PbZn4Se5 (I4/mmm) was studied in DFT-PBEsol, where its volume equals 21 Å^3/atom.
TiCu6Al5 (Cmmm) was studied in DFT (r2SCAN) (remark: doubtful: the k-mesh, or the interpolation on it, may be too coarse), where its a equals 4.046 Å, its b-axis lattice constant equals 12.28 Å and its lattice constant c equals 6.365 Å.
Within DFT (r2SCAN), CdSnBr6 (P-3) is found to have a calculated density of 4.571 g/cm3, a ⟨dNN⟩ of 2.648 Å, an a of 6.866 Å and a lattice constant c of 18.97 Å.
Within optB88-vdW, BeAu2F4 (I-42m) is found to have a computed VBM–CBM gap of 0.0 eV.